According to r²SCAN, a Ga atom (bonded to 5 O; 2.94 Å from the defect) at an O vacancy holding one H (charge +1; as H on metal; the missing O was bonded to 3 In; nearest metals In at 1.9 Å, In at 2.2 Å, In at 2.3 Å, Ga at 2.9 Å and Ga at 3.5 Å) in a-InGaZnO₄ (cooling rate 3 K/ps) (remark: not checked against measurements; a learned potential made the glass; without the cell's charged background, about 0.2 eV higher per unit of positive charge; with the core hole its sign may differ) has an initial-state Ga 1s core-level shift (CLS) from the mean Ga binding energy in the defect-free film of 0.13 eV and an initial-state ΔBE(Ga 1s) vs. the same atom without the defect of 0.25 eV.